Simulation summary

elementary step CCHC(O)CCHC* + * → CCHC(C)O* + CHC* on Mo(110); rev-vdW-DF2; breaking C–C bond length in the transition state: 1.94 Å; magnitude of the imaginary frequency at the transition state in the rigid-slab approximation: 247 cm⁻¹; net Bader charge on the adsorbate in the activated complex: -3.20 e; zero-point energy contribution to the forward activation barrier: -0.07 eV
elementary step C₂H₅* + * → CH₃* + CH₂* on Rh(211); rev-vdW-DF2; breaking C–C bond length in the transition state: 1.98 Å; magnitude of the imaginary frequency at the transition state in the rigid-slab approximation: 494 cm⁻¹; net Bader charge on the adsorbate in the activated complex: -0.17 e; zero-point energy contribution to the forward activation barrier: -0.08 eV
elementary step CHCHO* + * → HCO* + CH* on Ru(101̄1); rev-vdW-DF2; breaking C–C bond length in the transition state: 1.71 Å; magnitude of the imaginary frequency at the transition state in the rigid-slab approximation: 474 cm⁻¹; net Bader charge on the adsorbate in the activated complex: -0.89 e; zero-point energy contribution to the forward activation barrier: -0.11 eV
elementary step CCHCCHCO* + * → CHCCHC* + CO* on Ir(111); rev-vdW-DF2; breaking C–C bond length in the transition state: 2.01 Å; magnitude of the imaginary frequency at the transition state in the rigid-slab approximation: 625 cm⁻¹; net Bader charge on the adsorbate in the activated complex: -0.73 e; zero-point energy contribution to the forward activation barrier: -0.08 eV
splitting of CHCCHCHC* into CCHCHC* and CH* on Al-terminated γ-TiAl(110); rev-vdW-DF2; breaking C–C bond length in the transition state: 2.07 Å; magnitude of the imaginary frequency at the transition state in the rigid-slab approximation: 398 cm⁻¹; net Bader charge on the adsorbate in the activated complex: -4.67 e; zero-point energy contribution to the forward activation barrier: -0.07 eV